Computed values

According to DFT-HSE06, NaAlS2 (space group P63mc, #186) has a computed least direct gap of 1.55 eV.
At the r2SCAN+rVV10 level, Lu3InTe5 (space group P21/m) shows a formation energy of -1.3 eV/atom.
At the DFT code (r2SCAN) level, MgZn3Se4/Ga3InAs4 (cation first, ε = +0.4% in Ga3InAs4) (remark: positive if it keeps its carrier in the second material) shows a valence band offset of 1.35 eV and a conduction band offset of 0.175 eV.
According to DFT-r2SCAN, PbZrF6 (space group Cmme, #67) has a hole self-trapping energy of 0.92 eV and a depth of the self-trapped hole's level of 2.51 eV.
According to VASP (PBEsol with hybrid band edges), GaAs with 50% GaSb, doped with 10^16.4 cm⁻³ Zn, grown at 550 °C with anion share 0.3 (remark: an upper limit) has a log10 of the compensating charge per cm³ of 12.
At the VASP (PBEsol with hybrid band edges) level, Si, doped with 10^20.3 cm⁻³ Ga, grown at 1200 °C shows a log10 of the holes per cm³ of 20.30, a log10 of the compensating charge per cm³ of 17.54 and a supersaturation of 0.156 eV.
At the r2SCAN+D4 level, Cd2P2O7 (space group C2/m, #12) shows a net magnetic moment of 0.0 μB/atom.
At the DFT-r2SCAN level, a (010) slab of Sr5NiPd3Cu (space group Cmc21, #36) (spin-restricted) shows a surface energy of 0.4 J/m2.